Simulation summary

DFT (PBEsol) predicts that Na substituting for Zn in spinel ZnGa2O4 [Fd-3m] (1 in 8) has a substitution energy of 2.11 eV.

rVV10 gives a Pb-on-Ag substitution (11-fold site) in La<sub>2</sub>Ag<sub>3</sub>Cu<sub>2</sub> [C2/m] (site fraction 1/12) (remark: doubtful: it includes the strain energy of another functional's geometry) a substitution energy of -0.11 eV.

DFT (r2SCAN) gives a Ru-on-Y substitution in 2H-YCuO<sub>2</sub> (site fraction 1/8) a substitution energy of 8.36 eV.

DFT (PBEsol) gives a Mn-on-Ti substitution (site 1 of 2) in SrTi<sub>4</sub>O<sub>8</sub> [R-3m] (site fraction 1/8) a substitution energy of 3.38 eV.

DFT (r2SCAN) predicts that an Ag-on-Au substitution in CsRb<sub>2</sub>Au<sub>3</sub>As<sub>2</sub> [R-3m] (site fraction 1/12) has a substitution energy of 0.33 eV.

hybrid DFT (HSE06) predicts that Cd substituting for Hg in Ag2HgSnSe2Te2 [Fmm2] (1 in 4) has a substitution energy of -0.74 eV.

hybrid DFT (HSE06) predicts that a Pb-on-In substitution in La<sub>3</sub>RuIn [R3c] (site fraction 1/6) (remark: doubtful: it includes the strain energy of another functional's geometry) has a substitution energy of -0.48 eV.

PET-OMat-S (machine-learned potential) predicts that Co substituting for Ag (site 2 of 2) in Ag3PS4 [Pmn21] (1 in 12) has a substitution energy of 0.59 eV.

DFT (r2SCAN) predicts that Tl substituting for Sn in La5Sn2O12 [C2/m] (1 in 4) has a substitution energy of 5.28 eV.

r²SCAN+D3(BJ) predicts that Bi substituting for Zr (next to 6 Te) in Zr3Se2Te4 [P-3m1] (1 in 12) has a substitution energy of 3.58 eV.

PET-OMat-S (machine-learned potential) gives Ga substituting for In (next to 2 As and 2 Te) in AgIn3As2Te2 [P-4m2] (1 in 12) a substitution energy of 0.00 eV.

DFT (PBEsol) gives a Ga-on-In substitution (site 3 of 3) in In<sub>6</sub>AlP<sub>7</sub> [C2] (site fraction 1/12) (remark: doubtful: it relaxed to a cell whose proportions differ from the given one's by over 8%) a substitution energy of -0.29 eV.